With r2SCAN, we obtain for a Ga atom (bonded to 4 O; 3.14 Å from the defect) at an O vacancy with one H 2.5 Å away (charge -1; as H on metal; the missing O was bonded to 1 Ga and 2 Zn; the metals nearest to the vacant site are Ga at 1.6 Å, Zn at 1.7 Å, Zn at 2.2 Å, Ga at 2.9 Å and Ga at 3.3 Å) in amorphous ternary oxide containing gallium and zinc in a mole ratio of 1 to 1 (remark: not checked against measurements; a learned potential made the glass; metals trap two of the electrons; without the cell's charged background, about 0.2 eV higher per unit of positive charge; with the core hole its sign may differ) a Ga 1s binding energy shift in the initial-state approximation, relative to the Ga mean in the pristine film of -0.18 eV and a defect-induced initial-state shift in the Ga 1s binding energy of the same atom of -0.11 eV.
With r2SCAN, we obtain for a Ga atom (bonded to 4 O; 3.35 Å from the defect) at interstitial H (charge -1; as H on metal; nearest metals Zn at 1.6 Å, Zn at 1.7 Å, Ga at 3.3 Å, Zn at 3.4 Å and Zn at 3.5 Å) in amorphous Ga-Zn oxide (Ga:Zn = 1:5) (remark: not checked against measurements; a learned potential made the glass; usually not the lowest form at this charge; includes a lasting rearrangement of the glass; without the cell's charged background, about 0.2 eV higher per unit of positive charge; with the core hole its sign may differ) a Ga 1s binding energy shift in the initial-state approximation, relative to the Ga mean in the pristine film of 0.12 eV and a defect-induced initial-state shift in the Ga 1s binding energy of the same atom of 0.37 eV.
With r2SCAN, we obtain for a Ga atom (bonded to 4 O; 2.99 Å from the defect) at an O vacancy (charge +2; the missing O was bonded to 1 In and 2 Ga; nearest metals Ga at 2.0 Å, In at 2.1 Å, In at 2.8 Å, Ga at 3.0 Å and Ga at 3.1 Å) in a-InGaZnO4 (cooling rate 270 K/ps) (remark: not checked against measurements; a learned potential made the glass; without the cell's charged background, about 0.2 eV higher per unit of positive charge; with the core hole its sign may differ) a Ga 1s binding energy shift in the initial-state approximation, relative to the Ga mean in the pristine film of 0.62 eV and a defect-induced initial-state shift in the Ga 1s binding energy of the same atom of 0.37 eV.
With r2SCAN, we obtain for a Ga atom (bonded to 5 O; 3.89 Å from the defect) at an O vacancy (charge 0; the missing O was bonded to 2 Ga and 1 Zn; nearest metals Ga at 1.6 Å, Ga at 1.7 Å, Zn at 2.6 Å, Ga at 3.0 Å and Ga at 3.3 Å) in amorphous ternary oxide containing gallium and zinc in a mole ratio of 5 to 1 (remark: not checked against measurements; a learned potential made the glass; with the core hole its sign may differ) a Ga 1s binding energy shift in the initial-state approximation, relative to the Ga mean in the pristine film of 0.11 eV and a defect-induced initial-state shift in the Ga 1s binding energy of the same atom of -0.04 eV.
Calculations on a Ga atom (bonded to 4 O; 3.38 Å from the defect) at an O vacancy holding one H (charge -1; as H on metal; the missing O was bonded to 2 Ga and 1 Zn; nearest metals Ga at 1.5 Å, Ga at 1.7 Å, Zn at 2.1 Å, Zn at 3.2 Å and Zn at 3.4 Å) in amorphous 1:1:2 indium-gallium-zinc oxide with r2SCAN (remark: not checked against measurements; a learned potential made the glass; metals trap two of the electrons, and in HSE06 such forms are almost never as stable as charge +1; without the cell's charged background, about 0.2 eV higher per unit of positive charge; with the core hole its sign may differ) yield a Ga 1s binding energy shift in the initial-state approximation, relative to the Ga mean in the pristine film of 0.01 eV and a defect-induced initial-state shift in the Ga 1s binding energy of the same atom of -0.09 eV.
With r2SCAN, we obtain for a Ga atom (bonded to 4 O; 4.00 Å from the defect) at interstitial H (charge +1; as a hydroxyl; nearest metals Ga at 2.5 Å, Zn at 2.6 Å, Ga at 3.2 Å, Zn at 3.3 Å and Ga at 3.3 Å) in amorphous ternary oxide containing gallium and zinc in a mole ratio of 2 to 1 (remark: not checked against measurements; a learned potential made the glass; includes a lasting rearrangement of the glass; without the cell's charged background, about 0.2 eV higher per unit of positive charge; with the core hole its sign may differ) a Ga 1s binding energy shift in the initial-state approximation, relative to the Ga mean in the pristine film of -0.26 eV and a defect-induced initial-state shift in the Ga 1s binding energy of the same atom of 0.04 eV.
Calculations on a Ga atom (bonded to 4 O; 3.69 Å from the defect) at an O vacancy holding two H (charge +2; as one H on metal and a hydroxyl; the missing O was bonded to 2 In and 1 Ga; nearest metals Ga at 1.9 Å, In at 2.7 Å, Ga at 3.0 Å, Ga at 3.2 Å and In at 3.4 Å) in amorphous ternary oxide containing indium and gallium in a mole ratio of 1 to 2 with r2SCAN (remark: not checked against measurements; a learned potential made the glass; without the cell's charged background, about 0.2 eV higher per unit of positive charge; with the core hole its sign may differ) yield a Ga 1s binding energy shift in the initial-state approximation, relative to the Ga mean in the pristine film of -0.51 eV and a defect-induced initial-state shift in the Ga 1s binding energy of the same atom of 0.09 eV.
Calculations on a Ga atom (bonded to 4 O; 3.32 Å from the defect) at interstitial H (charge -1; as H on metal; nearest metals In at 1.8 Å, Zn at 2.7 Å, In at 2.9 Å, In at 3.3 Å and Ga at 3.3 Å) in amorphous 10:1:1 indium-gallium-zinc oxide with r2SCAN (remark: not checked against measurements; a learned potential made the glass; the structure isn't a minimum in HSE06; usually not the lowest form at this charge; without the cell's charged background, about 0.2 eV higher per unit of positive charge; with the core hole its sign may differ) yield a Ga 1s binding energy shift in the initial-state approximation, relative to the Ga mean in the pristine film of 0.11 eV and a defect-induced initial-state shift in the Ga 1s binding energy of the same atom of -0.28 eV.
With r2SCAN, we obtain for a Ga atom (bonded to 5 O; to 4 O without the defect; 2.50 Å from the defect) at interstitial H (charge -1; as a hydroxyl; nearest metals Ga at 2.5 Å, In at 2.5 Å, In at 2.9 Å, In at 2.9 Å and Ga at 2.9 Å) in amorphous ternary oxide containing indium and gallium in a mole ratio of 2 to 1 (remark: not checked against measurements; a learned potential made the glass; metals trap two of the electrons, and in HSE06 such forms are almost never as stable as charge +1; includes a lasting rearrangement of the glass; without the cell's charged background, about 0.2 eV higher per unit of positive charge; with the core hole its sign may differ) a Ga 1s binding energy shift in the initial-state approximation, relative to the Ga mean in the pristine film of 0.15 eV and a defect-induced initial-state shift in the Ga 1s binding energy of the same atom of -0.14 eV.
Calculations on a Ga atom (bonded to 4 O; 2.78 Å from the defect) at interstitial H (charge -1; as a hydroxyl; nearest metals Zn at 2.3 Å, Zn at 2.4 Å, In at 2.5 Å, Zn at 2.7 Å and Ga at 2.8 Å) in amorphous 5:1:3 indium-gallium-zinc oxide with r2SCAN (remark: not checked against measurements; a learned potential made the glass; the structure isn't a minimum in HSE06; it may ionize in a larger cell; metals trap two of the electrons, and in HSE06 such forms are almost never as stable as charge +1; includes a lasting rearrangement of the glass; without the cell's charged background, about 0.2 eV higher per unit of positive charge; with the core hole its sign may differ) yield a Ga 1s binding energy shift in the initial-state approximation, relative to the Ga mean in the pristine film of 0.03 eV and a defect-induced initial-state shift in the Ga 1s binding energy of the same atom of -0.14 eV.
With r2SCAN, we obtain for a Ga atom (bonded to 4 O; 2.34 Å from the defect) at an O vacancy holding two H (charge +2; as one H on metal and a hydroxyl; the missing O was bonded to 3 In and 1 Ga; nearest metals In at 2.0 Å, In at 2.2 Å, Ga at 2.4 Å, In at 2.8 Å and In at 3.8 Å) in amorphous ternary oxide containing indium and gallium in a mole ratio of 1 to 1 (remark: not checked against measurements; a learned potential made the glass; without the cell's charged background, about 0.2 eV higher per unit of positive charge; with the core hole its sign may differ) a Ga 1s binding energy shift in the initial-state approximation, relative to the Ga mean in the pristine film of 0.06 eV and a defect-induced initial-state shift in the Ga 1s binding energy of the same atom of 0.12 eV.
With r2SCAN, we obtain for a Ga atom (bonded to 5 O; 2.30 Å from the defect) at interstitial H (charge +1; as a hydroxyl; nearest metals Zn at 2.3 Å, Ga at 2.3 Å, Zn at 2.8 Å, Ga at 2.9 Å and Ga at 3.0 Å) in amorphous In-Ga-Zn oxide (In:Ga:Zn = 1:3:2) (remark: not checked against measurements; a learned potential made the glass; includes a lasting rearrangement of the glass; without the cell's charged background, about 0.2 eV higher per unit of positive charge; with the core hole its sign may differ) a Ga 1s binding energy shift in the initial-state approximation, relative to the Ga mean in the pristine film of 0.06 eV and a defect-induced initial-state shift in the Ga 1s binding energy of the same atom of -0.01 eV.
Calculations on a Ga atom (bonded to 5 O; 3.94 Å from the defect) at an O vacancy holding one H (charge -1; as H on metal; the missing O was bonded to 1 In and 2 Ga; nearest metals Ga at 1.3 Å, Ga at 2.0 Å, In at 2.2 Å, Ga at 3.5 Å and Ga at 3.6 Å) in amorphous In-Ga oxide (In:Ga = 1:5) with r2SCAN (remark: not checked against measurements; a learned potential made the glass; metals trap two of the electrons, and in HSE06 such forms are almost never as stable as charge +1; without the cell's charged background, about 0.2 eV higher per unit of positive charge; with the core hole its sign may differ) yield a Ga 1s binding energy shift in the initial-state approximation, relative to the Ga mean in the pristine film of -0.41 eV and a defect-induced initial-state shift in the Ga 1s binding energy of the same atom of -0.07 eV.
With r2SCAN, we obtain for a Ga atom (bonded to 6 O; 4.00 Å from the defect) at an O vacancy (charge +2; the missing O was bonded to 3 Ga; nearest metals Ga at 2.4 Å, Ga at 2.7 Å, Ga at 2.9 Å, Ga at 3.3 Å and Ga at 3.5 Å) in amorphous 1:4:1 indium-gallium-zinc oxide (remark: not checked against measurements; a learned potential made the glass; without the cell's charged background, about 0.2 eV higher per unit of positive charge; with the core hole its sign may differ) a Ga 1s binding energy shift in the initial-state approximation, relative to the Ga mean in the pristine film of 0.18 eV and a defect-induced initial-state shift in the Ga 1s binding energy of the same atom of 0.23 eV.
Calculations on a Ga atom (bonded to 4 O; 3.43 Å from the defect) at interstitial H (charge -1; as H on metal; nearest metals Ga at 1.6 Å, Zn at 1.9 Å, Zn at 3.1 Å, In at 3.2 Å and In at 3.3 Å) in amorphous 2:1:3 indium-gallium-zinc oxide with r2SCAN (remark: not checked against measurements; a learned potential made the glass; usually not the lowest form at this charge; includes a lasting rearrangement of the glass; without the cell's charged background, about 0.2 eV higher per unit of positive charge; with the core hole its sign may differ) yield a Ga 1s binding energy shift in the initial-state approximation, relative to the Ga mean in the pristine film of -0.06 eV and a defect-induced initial-state shift in the Ga 1s binding energy of the same atom of 0.11 eV.
Calculations on a Ga atom (bonded to 4 O; 3.45 Å from the defect) at an O vacancy holding one H (charge -1; as H on metal; the missing O was bonded to 3 Ga; nearest metals Ga at 1.7 Å, Ga at 1.7 Å, Ga at 2.0 Å, Ga at 3.3 Å and Ga at 3.3 Å) in Ga2O3 in the amorphous phase with r2SCAN (remark: not checked against measurements; a learned potential made the glass; metals trap two of the electrons; without the cell's charged background, about 0.2 eV higher per unit of positive charge; with the core hole its sign may differ) yield a Ga 1s binding energy shift in the initial-state approximation, relative to the Ga mean in the pristine film of -0.37 eV and a defect-induced initial-state shift in the Ga 1s binding energy of the same atom of -0.08 eV.
Calculations on a Ga atom (with a share of the trapped electrons; neighbours O at 1.89, 1.92 and 1.93 Å; nearest metal Zn at 2.37 Å; 3.08 Å from the defect) at an O vacancy holding one H (charge -1; as H on metal; the missing O was bonded to 2 Ga and 2 Zn; nearest metals Zn at 1.8 Å, Zn at 2.2 Å, Ga at 2.7 Å, Ga at 3.1 Å and Ga at 3.4 Å) in amorphous In-Ga-Zn oxide (In:Ga:Zn = 1:3:6) with r2SCAN (remark: not checked against measurements; a learned potential made the glass; it may ionize in a larger cell; metals trap two of the electrons, and in HSE06 such forms are almost never as stable as charge +1; without the cell's charged background, about 0.2 eV higher per unit of positive charge; with the core hole its sign may differ) yield a Ga 1s binding energy shift in the initial-state approximation, relative to the Ga mean in the pristine film of -0.21 eV and a defect-induced initial-state shift in the Ga 1s binding energy of the same atom of -0.72 eV.
With r2SCAN, we obtain for a Ga atom (bonded to 4 O; 3.64 Å from the defect) at an O vacancy holding two H (charge +2; as one H on metal and a hydroxyl; the missing O was bonded to 2 Ga and 1 Zn; nearest metals Ga at 1.6 Å, Zn at 2.7 Å, Ga at 2.8 Å, Ga at 2.8 Å and Ga at 3.1 Å) in amorphous 1:2:1 indium-gallium-zinc oxide (remark: not checked against measurements; a learned potential made the glass; without the cell's charged background, about 0.2 eV higher per unit of positive charge; with the core hole its sign may differ) a Ga 1s binding energy shift in the initial-state approximation, relative to the Ga mean in the pristine film of 0.00 eV and a defect-induced initial-state shift in the Ga 1s binding energy of the same atom of -0.30 eV.
Calculations on a Ga atom (bonded to 5 O; 3.20 Å from the defect) at interstitial H (charge -1; as H on metal; nearest metals In at 1.9 Å, In at 2.2 Å, In at 2.7 Å, In at 2.8 Å and Ga at 2.9 Å) in amorphous 3:2:1 indium-gallium-zinc oxide with r2SCAN (remark: not checked against measurements; a learned potential made the glass; usually not the lowest form at this charge; without the cell's charged background, about 0.2 eV higher per unit of positive charge; with the core hole its sign may differ) yield a Ga 1s binding energy shift in the initial-state approximation, relative to the Ga mean in the pristine film of -0.20 eV and a defect-induced initial-state shift in the Ga 1s binding energy of the same atom of -0.09 eV.
With r2SCAN, we obtain for a Ga atom (with a share of the trapped electrons; neighbours O at 1.88, 1.90 and 1.91 Å; nearest metal Zn at 2.42 Å; 4.68 Å from the defect) at interstitial H (charge -1; as a hydroxyl; nearest metals Ga at 2.5 Å, Zn at 2.6 Å, Zn at 2.7 Å, Zn at 2.8 Å and Ga at 2.8 Å) in amorphous ternary oxide containing gallium and zinc in a mole ratio of 1 to 2 (remark: not checked against measurements; a learned potential made the glass; metals trap two of the electrons, and in HSE06 such forms are almost never as stable as charge +1; without the cell's charged background, about 0.2 eV higher per unit of positive charge; with the core hole its sign may differ) a Ga 1s binding energy shift in the initial-state approximation, relative to the Ga mean in the pristine film of -0.06 eV and a defect-induced initial-state shift in the Ga 1s binding energy of the same atom of -0.35 eV.
Calculations on a Ga atom (bonded to 4 O; 3.43 Å from the defect) at interstitial H (charge +1; as a hydroxyl; nearest metals Zn at 2.3 Å, Zn at 2.5 Å, Zn at 2.8 Å, Ga at 3.1 Å and Zn at 3.1 Å) in amorphous 3:1:2 indium-gallium-zinc oxide with r2SCAN (remark: not checked against measurements; a learned potential made the glass; without the cell's charged background, about 0.2 eV higher per unit of positive charge; with the core hole its sign may differ) yield a Ga 1s binding energy shift in the initial-state approximation, relative to the Ga mean in the pristine film of -0.25 eV and a defect-induced initial-state shift in the Ga 1s binding energy of the same atom of -0.06 eV.
Calculations on a Ga atom (with a share of the trapped electrons; neighbours O at 1.84, 1.90 and 1.99 Å; nearest metal In at 2.82 Å; 1.6 Å from the defect) at an O vacancy with one H 2.3 Å away (charge -1; as H on metal; the missing O was bonded to 4 In; the metals nearest to the vacant site are Ga at 1.6 Å, In at 2.2 Å, In at 2.3 Å, In at 2.6 Å and In at 3.7 Å) in amorphous ternary oxide containing indium and gallium in a mole ratio of 3 to 1 with r2SCAN (remark: not checked against measurements; a learned potential made the glass; it may ionize in a larger cell; metals trap two of the electrons, and in HSE06 such forms are almost never as stable as charge +1; without the cell's charged background, about 0.2 eV higher per unit of positive charge; with the core hole its sign may differ) yield a Ga 1s binding energy shift in the initial-state approximation, relative to the Ga mean in the pristine film of 0.07 eV and a defect-induced initial-state shift in the Ga 1s binding energy of the same atom of 0.04 eV.
With r2SCAN, we obtain for a Ga atom (bonded to 5 O; to 4 O without the defect; 3.36 Å from the defect) at interstitial H (charge +1; as a hydroxyl; nearest metals Zn at 2.3 Å, In at 2.6 Å, In at 2.6 Å, In at 2.6 Å and In at 3.0 Å) in amorphous 3:1:1 indium-gallium-zinc oxide (remark: not checked against measurements; a learned potential made the glass; the structure isn't a minimum in HSE06; includes a lasting rearrangement of the glass; without the cell's charged background, about 0.2 eV higher per unit of positive charge; with the core hole its sign may differ) a Ga 1s binding energy shift in the initial-state approximation, relative to the Ga mean in the pristine film of -0.19 eV and a defect-induced initial-state shift in the Ga 1s binding energy of the same atom of -0.06 eV.